First-principles data

Q: What does r2SCAN give for hexagonal Mg6IrBi2 [#189]?
A: The plasma frequency is 4.30 eV, the rms Fermi velocity is 5.91 ×10⁵ m/s, the resistivity times mean free path is 16.9 ×10⁻¹⁶ Ω m², the lowest plasma frequency is 4.02 eV, the highest plasma frequency is 4.81 eV and the resistivity times mean free path along best axis is 13.9 ×10⁻¹⁶ Ω m².

Q: What does r2SCAN give for orthorhombic AuGeS [#31]?
A: The plasma frequency is 4.07 eV, the rms Fermi velocity is 5.95 ×10⁵ m/s, the resistivity times mean free path is 19.6 ×10⁻¹⁶ Ω m², the lowest plasma frequency is 3.43 eV, the highest plasma frequency is 4.73 eV and the resistivity times mean free path along best axis is 14.9 ×10⁻¹⁶ Ω m².

Q: What does r2SCAN give for La2Pt4AuGa3 [P-4m2]?
A: The plasma frequency is 3.99 eV, the rms Fermi velocity is 6.00 ×10⁵ m/s, the resistivity times mean free path is 19.4 ×10⁻¹⁶ Ω m², the lowest plasma frequency is 3.56 eV, the highest plasma frequency is 4.18 eV and the resistivity times mean free path along best axis is 17.3 ×10⁻¹⁶ Ω m².

Q: What does r2SCAN give for La2Cu4ZnAl3 [P-4m2]?
A: The plasma frequency is 4.16 eV, the rms Fermi velocity is 4.11 ×10⁵ m/s, the resistivity times mean free path is 13.0 ×10⁻¹⁶ Ω m², the lowest plasma frequency is 3.39 eV, the highest plasma frequency is 4.50 eV and the resistivity times mean free path along best axis is 11.2 ×10⁻¹⁶ Ω m².

Q: What does r2SCAN give for orthorhombic CaNiIn4 [#63]?
A: The plasma frequency is 5.05 eV, the rms Fermi velocity is 8.12 ×10⁵ m/s, the resistivity times mean free path is 16.5 ×10⁻¹⁶ Ω m², the lowest plasma frequency is 4.04 eV, the highest plasma frequency is 5.93 eV and the resistivity times mean free path along best axis is 12.5 ×10⁻¹⁶ Ω m².

Q: What does r2SCAN+rVV10 give for monoclinic LaC [#12]?
A: The plasma frequency is 2.99 eV, the rms Fermi velocity is 4.08 ×10⁵ m/s, the resistivity times mean free path is 23.8 ×10⁻¹⁶ Ω m², the lowest plasma frequency is 2.50 eV, the highest plasma frequency is 3.58 eV and the resistivity times mean free path along best axis is 18.1 ×10⁻¹⁶ Ω m².

Task: estimate the r2SCAN result for Fe3Ge [Pm-3m].
Answer: plasma frequency 5.43 eV, rms Fermi velocity 6.46 ×10⁵ m/s, resistivity times mean free path 11.7 ×10⁻¹⁶ Ω m² and spin polarisation of current 85 %

Q: What does r2SCAN+rVV10 give for rhombohedral SiAs2Te4 [#166]?
A: The plasma frequency is 0.76 eV, the rms Fermi velocity is 4.66 ×10⁵ m/s, the resistivity times mean free path is 432 ×10⁻¹⁶ Ω m², the lowest plasma frequency is 0.65 eV, the highest plasma frequency is 0.81 eV and the resistivity times mean free path along best axis is 398 ×10⁻¹⁶ Ω m².

Task: estimate the r2SCAN result for tetragonal Y2Pt3CuGe4 [#115].
Answer: plasma frequency 5.21 eV, rms Fermi velocity 6.69 ×10⁵ m/s, resistivity times mean free path 12.8 ×10⁻¹⁶ Ω m², lowest plasma frequency 4.79 eV, highest plasma frequency 5.41 eV and resistivity times mean free path along best axis 11.9 ×10⁻¹⁶ Ω m²

Task: estimate the r2SCAN result for tetragonal Pd5SbAs [#123].
Answer: plasma frequency 4.70 eV, rms Fermi velocity 4.44 ×10⁵ m/s, resistivity times mean free path 11.9 ×10⁻¹⁶ Ω m², lowest plasma frequency 4.61 eV, highest plasma frequency 4.75 eV and resistivity times mean free path along best axis 11.0 ×10⁻¹⁶ Ω m²

Task: estimate the r2SCAN result for hexagonal YNi2Al3 [#191].
Answer: plasma frequency 3.90 eV, rms Fermi velocity 4.91 ×10⁵ m/s, resistivity times mean free path 17.9 ×10⁻¹⁶ Ω m², lowest plasma frequency 3.49 eV, highest plasma frequency 4.62 eV and resistivity times mean free path along best axis 14.1 ×10⁻¹⁶ Ω m²

Q: What does r2SCAN+rVV10 give for monoclinic Au4GeBi5 [#12]?
A: The plasma frequency is 5.43 eV, the rms Fermi velocity is 8.14 ×10⁵ m/s, the resistivity times mean free path is 14.4 ×10⁻¹⁶ Ω m², the lowest plasma frequency is 4.53 eV, the highest plasma frequency is 6.12 eV and the resistivity times mean free path along best axis is 11.6 ×10⁻¹⁶ Ω m².

Task: estimate the r2SCAN result for La4RuAg3 [P4/mmm].
Answer: plasma frequency 3.55 eV, rms Fermi velocity 3.96 ×10⁵ m/s, resistivity times mean free path 16.6 ×10⁻¹⁶ Ω m², lowest plasma frequency 2.78 eV, highest plasma frequency 3.88 eV and resistivity times mean free path along best axis 13.9 ×10⁻¹⁶ Ω m²

Q: What does r2SCAN give for Nb4Zn [C2/m]?
A: The plasma frequency is 4.61 eV, the rms Fermi velocity is 3.82 ×10⁵ m/s, the resistivity times mean free path is 9.75 ×10⁻¹⁶ Ω m², the lowest plasma frequency is 4.11 eV, the highest plasma frequency is 5.43 eV and the resistivity times mean free path along best axis is 7.10 ×10⁻¹⁶ Ω m².

Q: What does r2SCAN give for tetragonal V3Mo2Fe [#123]?
A: The plasma frequency is 4.40 eV, the rms Fermi velocity is 4.53 ×10⁵ m/s, the resistivity times mean free path is 12.7 ×10⁻¹⁶ Ω m², the lowest plasma frequency is 2.78 eV, the highest plasma frequency is 5.01 eV and the resistivity times mean free path along best axis is 9.76 ×10⁻¹⁶ Ω m².

Q: What does r2SCAN give for tetragonal MnZn2Al [#123]?
A: The plasma frequency is 6.64 eV, the rms Fermi velocity is 8.90 ×10⁵ m/s, the resistivity times mean free path is 11.0 ×10⁻¹⁶ Ω m², the lowest plasma frequency is 6.31 eV, the highest plasma frequency is 6.80 eV and the resistivity times mean free path along best axis is 10.4 ×10⁻¹⁶ Ω m².

Task: estimate the r2SCAN result for rhombohedral La2Mg16Ag [#160].
Answer: plasma frequency 2.92 eV, rms Fermi velocity 3.91 ×10⁵ m/s, resistivity times mean free path 24.7 ×10⁻¹⁶ Ω m², lowest plasma frequency 2.70 eV, highest plasma frequency 3.33 eV and resistivity times mean free path along best axis 19.5 ×10⁻¹⁶ Ω m²

Task: estimate the r2SCAN result for tetragonal BaY2In3 [#123].
Answer: plasma frequency 3.56 eV, rms Fermi velocity 4.67 ×10⁵ m/s, resistivity times mean free path 21.2 ×10⁻¹⁶ Ω m², lowest plasma frequency 2.13 eV, highest plasma frequency 4.09 eV and resistivity times mean free path along best axis 16.2 ×10⁻¹⁶ Ω m²

Q: What does r2SCAN give for Y2Cu4Ge3Si [P-4m2]?
A: The plasma frequency is 4.68 eV, the rms Fermi velocity is 6.46 ×10⁵ m/s, the resistivity times mean free path is 15.4 ×10⁻¹⁶ Ω m², the lowest plasma frequency is 4.31 eV, the highest plasma frequency is 4.86 eV and the resistivity times mean free path along best axis is 14.4 ×10⁻¹⁶ Ω m².

Q: What does r2SCAN give for orthorhombic CoZnIn [#47]?
A: The plasma frequency is 1.93 eV, the rms Fermi velocity is 2.95 ×10⁵ m/s, the resistivity times mean free path is 44.9 ×10⁻¹⁶ Ω m², the lowest plasma frequency is 1.68 eV, the highest plasma frequency is 2.21 eV and the resistivity times mean free path along best axis is 33.0 ×10⁻¹⁶ Ω m².

Q: What does r2SCAN give for tetragonal Nb4NiGe [#124]?
A: The plasma frequency is 2.51 eV, the rms Fermi velocity is 2.05 ×10⁵ m/s, the resistivity times mean free path is 17.4 ×10⁻¹⁶ Ω m², the lowest plasma frequency is 2.07 eV, the highest plasma frequency is 3.21 eV and the resistivity times mean free path along best axis is 11.1 ×10⁻¹⁶ Ω m².

Q: What does r2SCAN give for hexagonal LaRhAs [#194]?
A: The plasma frequency is 4.16 eV, the rms Fermi velocity is 4.27 ×10⁵ m/s, the resistivity times mean free path is 13.9 ×10⁻¹⁶ Ω m², the lowest plasma frequency is 1.43 eV, the highest plasma frequency is 4.99 eV and the resistivity times mean free path along best axis is 9.83 ×10⁻¹⁶ Ω m².

Q: What does r2SCAN give for trigonal Ba3BiTe2O9 [#164]?
A: The plasma frequency is 2.64 eV, the rms Fermi velocity is 6.62 ×10⁵ m/s, the resistivity times mean free path is 47.5 ×10⁻¹⁶ Ω m², the lowest plasma frequency is 2.44 eV, the highest plasma frequency is 2.73 eV and the resistivity times mean free path along best axis is 44.5 ×10⁻¹⁶ Ω m².

Q: What does r2SCAN give for orthorhombic Ca4Au3Sn [#25]?
A: The plasma frequency is 3.56 eV, the rms Fermi velocity is 5.20 ×10⁵ m/s, the resistivity times mean free path is 22.0 ×10⁻¹⁶ Ω m², the lowest plasma frequency is 2.47 eV, the highest plasma frequency is 4.52 eV and the resistivity times mean free path along best axis is 14.3 ×10⁻¹⁶ Ω m².